Computed values

## amorphous ZrSiO₄ network, one Kr atom, at one cell's bottleneck, in a ring of 5 Zr, 4 Si and 9 O atoms, centred 1.84 Å from the nearest atom of the undisturbed glass, closest contact Kr to O 2.63 Å
transition-state theory on r2SCAN+rVV10 results
remark: not checked against measurements; a learned potential made the glass; bonds of the glass change; uncertain by an order of magnitude or more; a real film may be far more permeable
log10 of the permeability in mol/(m s Pa) (that cell's, dilute gas, 25 °C): -51.0
log10 of the permeability in mol/(m s Pa) (that cell's, dilute gas, 200 °C): -37.4
log10 of the permeability in mol/(m s Pa) (that cell's, dilute gas, 400 °C): -30.5
log10 of the permeability in mol/(m s Pa) (that cell's, dilute gas, 900 °C): -23.6

## x = 1.5 composition of a-SiOₓ modeled by Si₄₄O₆₆, one HF molecule, at one cell's bottleneck, in a ring of 7 Si and 7 O atoms, centred 2.33 Å from the nearest atom of the undisturbed glass, closest contact H to O 1.53 Å
transition-state theory on r2SCAN+rVV10 results
remark: not checked against measurements; the glass is a bond-switching model; may hold only below about 10^2 Pa; uncertain by an order of magnitude or more; a real film may be far more permeable
log10 of the permeability in mol/(m s Pa) (that cell's, dilute gas, 25 °C): -17.1

## amorphous Na₂Si₂O₅ network, one N2 molecule, at one cell's bottleneck, in a ring of 2 Na, 4 Si and 6 O atoms, centred 2.23 Å from the nearest atom of the undisturbed glass, closest contact N to Na 2.44 Å
transition-state theory on r2SCAN+rVV10 results
remark: not checked against measurements; a learned potential made the glass; uncertain by an order of magnitude or more; a real film may be far more permeable
log10 of the permeability in mol/(m s Pa) (that cell's, dilute gas, 25 °C): -36.9
log10 of the permeability in mol/(m s Pa) (that cell's, dilute gas, 200 °C): -28.9
log10 of the permeability in mol/(m s Pa) (that cell's, dilute gas, 400 °C): -24.7

## amorphous WO₃ network, one Ar atom, bottleneck geometry for a single cell: centre to nearest atom of the empty glass 2.71 Å, shortest guest–glass separation Ar···O 2.97 Å
transition-state theory on r2SCAN+rVV10 results
remark: not checked against measurements; a learned potential made the glass; its cells are open ones, with large voids; a lower path may be missing; the top is approximate, as no saddle converged; uncertain by an order of magnitude or more; a real film may be far more permeable
log10 of the permeability in mol/(m s Pa) (that cell's, dilute gas, 200 °C): -12.2
log10 of the permeability in mol/(m s Pa) (that cell's, dilute gas, 400 °C): -12.5